Computed values

HSE06 ΔSCF on r2SCAN+rVV10 geometries gives a surface N atom (bonded to 2 H and Si, and to B of the adsorbate; donating an H bond to N; level with the adsorbate-free surface's top heavy atom) beside intact adsorbed BMe3 on β-Si3N4(0001) with 6.0 NH2 and 6.0 NH per nm² (coverage 0.67 per nm²) (remark: its lab check passed, but had no case like this) an EB(N 1s) (adsorbate-free surface E_vac = 0, calibrated to one experimental line) of 402.82 eV and a XPS chemical shift of N 1s from the substrate component of 2.39 eV. DD-r2SCAN predicts that the Hᵢ–N_Ge center in diamond-cubic germanium (No. 227) (energetically preferred configuration in each charge state) has a defect relaxation volume for q = 0 of -10.4 Å^3, a slope of the defect formation energy versus biaxial strain in the (001) plane (tensile positive) for charge state 0 of 63 meV/%, a dE_f/dε for uniaxial stress ∥ [110] (ε > 0 in tension, q = 0, min. over orientations) of -33 meV/% and a maximum ∂E_form/∂ε over orientations, uniaxial tension along [110] with lateral relaxation, charge state 0 of 94 meV/%. r2SCAN+rVV10 predicts that polar orthorhombic (Pca21) Hf₀.₅Zr₀.₅O₂ with Ti on 12.5% of the cation sites ((001) film with εxx = εyy = 0% in the film plane, one quasirandom Hf₁₄Zr₁₄Ti₄O₆₄ supercell, monodomain, index 1 for the long axis, index 3 for the polarization direction relative to fluorite) (remark: not checked against measurements) has a d33,f along the film normal of -6.26 pm/V. HSE06 (relaxed in HSE06) gives interstitial H in amorphous In-Ga oxide (In:Ga = 2:1) (mean over samples, Fermi level at the conduction band minimum, against ½H2) (remark: a learned potential made the glass; the activation energy is too high, to judge by measurements) an E_form,min + E_mig (long-range), charge +1 of 0.12 eV. transition-state theory on r2SCAN+rVV10 gives the reaction Mo(cht)(CO)3 → Mo(cht)(CO)2* + CO* (Mo(cht)(CO)3 = tricarbonyl(cycloheptatriene)molybdenum) at a full inhibitor layer of 3-hexyne (bound by hexyne → C6H9* + ½ H2; 3.4 per nm²) on bare W(110) surface (cell footprint 1.48 nm², gas pressure set to 10 Pa) (remark: not checked against measurements; a product has no bond to the surface, and might desorb; an unconfirmed saddle; the product can fall back, so it assumes a further step that takes 1 s; with estimated vibrations) a log10 of the net turnover frequency in s⁻¹ at 150 °C, neglecting competing reactions of -29.0, a log10 of the net turnover frequency in s⁻¹ at 250 °C, neglecting competing reactions of -27.0 and a log10 of the net turnover frequency in s⁻¹ at 350 °C, neglecting competing reactions of -25.5. PBEsol on rescaled r2SCAN geometries predicts that an extra C atom in amorphous TiSi (in one cell, at the highest saddle of the easiest endless path, with nearby atoms Si 1.87, Si 1.93, Ti 2.01, Ti 2.05, Ti 2.39 Å away, without zero-point energy) (remark: not checked against measurements; for H in metallic glasses such barriers are mostly above the measured ones; a learned potential made the glass) has an activation energy of permeation (per atom, from diamond) of 1.34 eV and a diffusion energy barrier of 2.28 eV. r2SCAN+rVV10 predicts that polar orthorhombic ZrO₂ (space group Pca2_1) with 3.12% of the cations replaced by Al and 1.56% of the anions replaced by F (0 GPa, Zr₃₁AlO₆₃F quasirandom supercell, single configuration, single domain, 1-axis on the long axis, 3-axis on the polarization vector as defined from cubic fluorite) (remark: not checked against measurements) has a piezoelectric tensor component d33 of -2.4 pm/V, a piezoelectric tensor component d31 of -3.5 pm/V, a piezoelectric tensor component d32 of -3.1 pm/V, a piezoelectric tensor component d15 of -3.8 pm/V, a piezoelectric tensor component d24 of 8.4 pm/V and a clamped-film piezoelectric coefficient d33,f along c of -4.40 pm/V. ωB97M-V without VV10//ωB97X-D3(BJ) gives gaseous BMe(NMe2) (name: (dimethylamido)(methyl)boron) a permanent electric dipole moment of 1.94 D. r2SCAN with half a core hole gives an O atom (neighbours Ga at 1.86 Å (which has 4 O), Ga at 1.88 Å (4 O), Ga at 1.94 Å (6 O)) in a-Ga₂O₃ (quenched structure 2, no defects, broadening of 1 eV, energy axis shifted so the ZnO peak matches experiment) (remark: such values missed their lab check; a learned potential made the glass) an O K-edge onset energy (σ = 0.25 Mb) of 533.13 eV, a spectral centroid Ec of the oxygen K-edge absorption in the range 528 to 548 eV of 539.38 eV, an O K-edge XAS peak position (1st of 3 peaks) of 536.2 eV, a position of the 2nd of 3 oxygen K-edge absorption peaks of 538.5 eV and a photon energy at the 3rd of 3 O K-edge absorption maxima of 546.8 eV. HSE06 predicts that B2 InY (r2SCAN-relaxed structure) has a resistivity–mean free path product, constant-λ approximation of 21.2 ×10⁻¹⁶ Ω m². r2SCAN predicts that an O atom (bonded to 3 In and 1 Zn; to 4 In without the defect; 3.77 Å from the defect) at an O vacancy holding one H (charge +1; as H on metal; the missing O was bonded to 2 In and 2 Zn; nearest metals Zn at 1.8 Å, In at 2.1 Å, In at 2.5 Å, Zn at 2.6 Å and In at 3.1 Å) in amorphous indium gallium zinc oxide with an atomic ratio of In:Ga:Zn = 3:1:2 (remark: not checked against measurements; a learned potential made the glass; without the cell's charged background, about 0.2 eV higher per unit of positive charge; with the core hole its sign may differ) has an initial-state ΔBE(O 1s) vs. the O mean in the defect-free film of 0.06 eV and an O 1s binding energy shift in the initial-state approximation, relative to the same atom without the defect of 0.34 eV. CCSD(T)//ωB97X-D3(BJ) predicts that the gas-phase reaction e + BF(OH)₂ → OH⁺ + BF(OH) + 2e (remark: not checked against measurements) has a thermochemical threshold at 0 K of 19.28 eV. HSE06 + Boltzmann transport with a constant mean free path predicts that the La-Pt compound LaPt₅ (No. 191) (r2SCAN-relaxed structure) (remark: the same calculation in r2SCAN missed its lab check; so anisotropic that a polycrystal's value can lie far from the mean) has an ordinary RH (B ∥ a, B → 0, 295 K) of -0.125 ×10⁻¹⁰ m³/C, an initial slope dρ_H/dB of the ordinary Hall resistivity at 295 K for B ∥ c (negative if electron-like) of 2.02 ×10⁻¹⁰ m³/C and a low-field ordinary Hall constant at 295 K, averaged over field directions (positive if hole-like) of 0.589 ×10⁻¹⁰ m³/C. PBE0-D3(BJ)//ωB97X-D3(BJ) predicts that the gas-phase ion-pair formation e⁻ + SiEt3Cl → SiEt3⁺ + Cl⁻ + e⁻ (remark: not checked against measurements) has a thermochemical threshold at 0 K of 7.46 eV. HSE06 on r2SCAN geometries predicts that a Zn atom (bonded to 4 O; 3.93 Å from the defect) (the higher in coupling of 2 such) at an O vacancy holding one H (charge +1; as H on metal; the missing O was bonded to 1 In and 3 Zn; nearest metals Zn at 1.9 Å, Zn at 1.9 Å, Zn at 2.5 Å, In at 2.7 Å and In at 3.3 Å) in In-Zn-O in the amorphous phase (In:Zn at. ratio 1:3) (remark: such values missed their lab check; a learned potential made the glass; the structure isn't a minimum in HSE06) has a C_Q(⁶⁷Zn) of 19.6 MHz. HSE06 on r2SCAN geometries gives a Ga atom (bonded to 4 O; 3.83 Å from the defect) at an O vacancy (charge 0; the missing O was bonded to 2 In and 2 Zn; nearest metals In at 1.7 Å, Zn at 2.1 Å, In at 2.2 Å, Zn at 2.6 Å and Ga at 3.2 Å) in amorphous In-Ga-Zn oxide (In:Ga:Zn = 3:1:1) (remark: such values missed their lab check; a learned potential made the glass; the sign means little, as η is near 1) a ⁷¹Ga quadrupolar coupling constant C_Q of 22.6 MHz. r2SCAN-D4//ωB97X-D3(BJ) predicts that the gas-phase dissociative electron attachment e⁻ + SiCpMe2 → SiCpMe + CH3⁻ (remark: not checked against measurements) has a thermochemical threshold at 0 K of 2.28 eV. r2SCAN predicts that F on C's site next to a vacancy of C in 4H-SiC (P63mc) (4H polytype, charge -1, on the C site with 4 Si at 1.89 Å) has a Si Bader charge (one atom, 1.0 Å from the defect center) of 1.22 e, a C Bader charge averaged over 2 atoms located 2.3 Å from the center of the defect of -2.55 e, a Si Bader charge (one atom, 2.5 Å from the defect center) of 2.11 e, an average Bader charge of 2 Si atoms 2.6 Å from the defect center (lower-valued of 2 types at that distance) of 1.81 e, a Si QTAIM charge (single atom, 2.6 Å from the defect centre, higher-valued of 2 site types there) of 2.05 e and a C Bader charge (one atom, 3.1 Å from the defect center) of -2.77 e. HSE06 gives C_Si in alpha-quartz silicon(IV) oxide (energetically preferred configuration in each charge state) (remark: not checked against measurements) a hydrostatic strain-induced shift in formation energy for charge state q = 0 at ΔV/V = -1.5% of -109 meV, a hydrostatic strain-induced shift in formation energy for charge state q = 0 at ΔV/V = +1.5% of 112 meV, a formation energy at -2% (001) biaxial strain relative to the unstrained crystal, q = 0 of -251 meV, a formation energy at +2% (001) biaxial strain relative to the unstrained crystal, q = 0 of 268 meV, a ΔE_form (-1% strain, uniaxial stress ∥ [100], q = 0, most stable orientation) of -75 meV and a ΔE_form (+1% strain, uniaxial stress ∥ [100], q = 0, most stable orientation) of 32 meV. r2SCAN+rVV10 predicts that the etch reaction CuCl2(s) + 2 pyridine(g) → CuCl2(py)2(g) (py = pyridine) of CuCl₂ (bulk) (C2/m) has a ΔE_overall per atom removed of -0.37 eV. r2SCAN+rVV10 predicts that the ligand transfer Cl* + BBr3 → Br* + BClBr2, which hands Br to a top Hf atom (originally bonded to 4 O and 3 Cl) on Cl-covered monoclinic HfO₂(-111), 9.2 Cl atoms/nm² (in-plane supercell area: 1.31 nm2) (remark: includes the strain of a crowded layer) has a Bader charge of the reacting Cl atom at the transition state of -0.73 e, a Bader charge of the reacting B atom at the transition state of 1.68 e and a Bader charge of the reacting Br atom at the transition state of -0.52 e. rev-vdW-DF2 gives the CCHCHCCHCHCHCO adsorbate on Rh(211) a minimum bond length from adsorbed-species carbon to surface rhodium of 1.99 Å, a minimum bond length from adsorbed-species oxygen to surface rhodium of 2.08 Å, a max. C-C bond length (adsorbate) of 1.48 Å and a d(C–O) in the adsorbate of 1.28 Å. r2SCAN with half a core hole gives an O atom (neighbours Ga at 1.78 Å (which has 3 O), Ga at 1.90 Å (4 O), In at 2.26 Å (5 O); 2.83 Å from the defect) at an O vacancy (charge +2; the missing O was bonded to 1 In, 1 Ga and 2 Zn; nearest metals In at 2.2 Å, Ga at 2.4 Å, Zn at 2.4 Å, Zn at 2.5 Å and In at 3.6 Å) in a-InGaZnO₄ cooled at a rate of 270 × 10¹² K/s (broadening width 1 eV, energies corrected to reproduce the experimental peak in ZnO) (remark: not checked against measurements; a learned potential made the glass) a cross section at the 1st of 2 maxima in the O K-edge NEXAFS spectrum of 0.86 Mb and an absolute height of the 2nd of 2 peaks in the oxygen K-edge absorption spectrum of 1.35 Mb. r2SCAN+rVV10 predicts that wurtzite GaN with 33.3% La on the cation sublattice ((0001) film, biaxial strain ε = -2%, one quasi-random cation arrangement in a Ga₃₂La₁₆N₄₈ cell) has an average Born dynamical charge of Ga transverse to the c axis of 2.69 e, a Z*33(Ga), mean, with axis 3 along c of 2.84 e, an average Born dynamical charge of La transverse to the c axis of 3.93 e, a Z*33(La), mean, with axis 3 along c of 4.06 e, an average Born dynamical charge of N transverse to the c axis of -3.11 e and a Z*33(N), mean, with axis 3 along c of -3.25 e.